Simulation summary

PET-OMat-S (machine-learned potential) predicts that the (11-20) surface of BaIr (space group R-3m) (8.7 Å film) has an E_surf of 0.59 J/m^2.
r2SCAN+rVV10 gives the neutral point defect V_Pb in PbSnS2 (space group P-1) (32-atom cell, from the pure elements) (remark: doubtful: the cells may differ in a second way, such as a distortion that only some of them made, so their differences needn't come from the stated change) a ΔEf of 1.04 eV.
HSE predicts that RbGaSbH (space group P3m1) has a theoretical width of the largest electronic gap close to EF of 1.369 eV and a theoretical energy gap between occupied and unoccupied states of 1.369 eV.
r²SCAN predicts that BaGa2Te4 (space group Cccm) has a mass per unit volume of 5.180 g/cm3, an average nearest-neighbor distance of 2.774 angstrom, a unit cell dimension a of 6.791 angstrom, a b-axis lattice constant of 12.16 angstrom, a c lattice constant of 12.22 angstrom and an average nearest-neighbor distance around Ba (CN = 8) of 3.620 angstrom.
LDA gives Nb2WCrC2 (space group P4mm) a density of states N(E) averaged over approximately EF ± 0.2 eV of 0.550 states/eV per atom.
GAM predicts that Sr4NiPt11Ga16 (space group I4mm) has a density of states N(E) averaged over approximately EF ± 0.4 eV of 0.409 states/eV per atom.
WC gives the point defect Ge_As (site 1 of 2) in Ga4As3Bi (space group Amm2) (4.17% Ge) a theoretical energy gap between occupied and unoccupied states of 0.000 eV.
r2SCAN+SOC predicts that W substituting for Mo in Ta7Mo (space group P4/mmm) (1 in 4) has a density of states N(E) averaged over approximately EF ± 0.4 eV of 1.170 states/eV per atom.
GGA-PBEsol predicts that the (100) potassium difluoroiodate surface (space group Pca21) (4.1 Å film) has an IP of 6.98 eV.
r²SCAN predicts that the (110) NaCaCoH6 surface (space group F-43m) (4.9 Å film) has an IP of 4.87 eV.
PET-OMat-S (machine-learned potential) gives ordered Mg0.5Cd0.5S0.75Se0.25 (space group Cm) (remark: without LO-TO splitting) a highest phonon wavenumber at q = 0 (without LO–TO splitting) of 319 cm^-1.
GGA-PBEsol gives the (100) surface of Cd4SSe2Te (space group I-42m) (6.1 Å film) an E_surf of 0.33 J/m^2.
r2SCAN+rVV10 gives the point defect Pb_As in CsKAs2P (space group Fmmm) (1 in 12) a total magnetization of the cell of 1 μ_B and a maximum site-projected spin moment of 0.126 μ_B.
r2SCAN+rVV10 predicts that the (100) SrZnOTe surface (space group Cmc21) (6.4 Å film) has a theoretical bandgap energy of 2.58 eV.
r²SCAN gives the (111) Mg3Ga surface (space group Pm-3m) (12.5 Å film) an E_surf of 0.60 J/m^2.
r²SCAN predicts that the (100) Ba4PBiO surface (space group I4mm) (5.1 Å film) has an electron affinity χ of 1.17 eV.
LDA predicts that a neutral Sn vacancy in Ti5Ga2Sn (space group Fmmm) (32-atom cell, from the pure elements) (remark: doubtful: it includes the strain energy of another functional's geometry) has a ΔEf of 3.97 eV.
PET-OMAD-S (machine-learned potential) predicts that the neutral point defect V_Pd (next to 6 Cu and 6 Pd) in Pd7Cu2 (space group P-31m) (27-atom cell, Pd-rich) has a ΔEf of 1.44 eV.
LAK gives the neutral point defect V_As in Mg2Pd3As2 (space group C2/m) (28-atom cell) a density of states N(E) averaged over approximately EF ± 0.4 eV of 0.362 states/eV per atom.
HSE predicts that the point defect Mn_Nb (12-fold site) in Be2Nb3 (space group P4/mbm) (1 in 18) has a density of states N(E) averaged over approximately EF ± 0.4 eV of 0.657 states/eV per atom.
MACE-MPA-0 (machine-learned potential) gives Hf6MnAsP (space group P-6) a compression modulus of 140 GPa.
HSE gives the (101) surface of Ba3Sr4 (space group I4/mmm) (4.7 Å film) (remark: doubtful: it includes the strain energy of another functional's geometry) an E_surf of 0.34 J/m^2.
r²SCAN gives the (110) Sr2AgBi surface (space group Fm-3m) (8.4 Å film) an average nearest-neighbor distance of 3.396 angstrom, a film thickness (nucleus to nucleus) of 5.775 angstrom and a minimum distance between any two atoms of 3.334 angstrom.
HSE gives ordered Cs1.5K0.5H2SSe (space group P1) an onset of the high-absorption region (α ≥ 10/μm) of 4.707 eV, a R(589 nm) of 7.410 %, a n(589 nm) of 1.748, an imaginary refractive index (589 nm) of 0.000, a n(193 nm) of 1.875 and an imaginary refractive index (193 nm) of 0.487.
HISS gives YNpSb2 (space group P4/mmm) (remark: doubtful: it includes the strain energy of another functional's geometry) a ΔH_mix relative to NpSb (Fm-3m) and YSb (Fm-3m) of -218.7 meV atom⁻¹.
r²SCAN predicts that the (100) In2SnMoO8 surface (space group Cmmm) (10.0 Å film) has a theoretical bandgap energy of 0.00 eV.
HSE predicts that the (110) RuIr5Ga4 surface (space group P4/mmm) (8.0 Å film) (remark: doubtful: it includes the strain energy of another functional's geometry) has an E_surf of 1.97 J/m^2.
CAM-B3LYP predicts that ordered Hf0.5ZrTi0.5SO3 (space group C2) has a theoretical bandgap energy of 5.14 eV.
r2SCAN+rVV10 predicts that the (010) K2AuCoO4 surface (space group Amm2) (6.6 Å film) has a maximum site-projected spin moment of 1.624 μ_B.
r²SCAN gives the neutral point defect V_Zn (site 2 of 2) in BeZn3S2Se2 (space group Cmm2) (32-atom cell) an average displacement of first-nearest-neighbor atoms away from the defect site of -0.056 angstrom and a maximum host-atom displacement Δr_max of 0.110 angstrom.
GGA-PBEsol gives the (101) Ru2CuAl3 surface (space group P4/mmm) (11.4 Å film) an E_surf of 2.71 J/m^2.
rVV10 predicts that As substituting for Se (site 1 of 4) in Sc2GeSe4 (space group R3m) (1 in 16) has an energy of substitution of 1.15 eV.